Within DFT (r2SCAN), Hf7Pt8AlGe8 [F-43m] is found to have a density of 12.39 g/cm³, an energy above competing phases of 40 meV/atom, a cohesive energy of 6.18 eV/atom and a states at Fermi level of 0.25 per eV per atom.